Within DD-r2SCANH with spin-orbit coupling, Si3As2O9 in I-43m is found to have a computed bandgap energy of 7.32 eV.
Os3Ti2Si in I4/mmm was studied in DFT (r2SCAN), where its computed bandgap energy equals 0.00 eV.
AlHoTeO6 in P312 was studied in hybrid DFT (HSE06) (remark: 4f levels left out), where its computed bandgap energy equals 5.49 eV.
BaLaTi4As4O2 in P4/mmm was studied in DFT (r2SCAN), where its computed bandgap energy equals 0.00 eV.
Within r2SCAN+rVV10, GaSb5 in P3m1 is found to have a computed bandgap energy of 0.00 eV.
Within DD-RSH-CAM with spin-orbit coupling, Sn3O4F4 in Pbcn is found to have a computed bandgap energy of 5.94 eV.
Re2MgN4 in Cmm2 was studied in hybrid DFT (HSE06), where its computed bandgap energy equals 0.98 eV.
Hg2SO3F4 in P2_1/c was studied in G0W0 with spin-orbit coupling, where its computed bandgap energy equals 4.04 eV.
Within DFT (r2SCAN), AlZnLiAs2 in P-4m2 is found to have a computed bandgap energy of 1.34 eV.
Cu2SiO3 in P6/mmm was studied in hybrid DFT (HSE06), where its computed bandgap energy equals 3.39 eV.
CrAuO2 in R-3m was studied in DFT (r2SCAN), where its computed bandgap energy equals 1.38 eV.
Within hybrid DFT (HSE06), BiYO4 in P4/nbm is found to have a computed bandgap energy of 2.53 eV.
Within r2SCAN+rVV10, AgCd4AlB4F26 in P-1 is found to have a computed bandgap energy of 1.94 eV.
Within hybrid DFT (HSE06), Zn8MgGeF20 in C2/m is found to have a computed bandgap energy of 4.64 eV.
MoLiO2 in P-1 was studied in HSE06 with spin-orbit coupling, where its computed bandgap energy equals 1.74 eV.
When BP (adamantine, F-43m) is measured, the band gap is 2.0 eV (300 K). Within hybrid DFT (HSE06), BP in R3m is found to have a computed bandgap energy of 2.07 eV.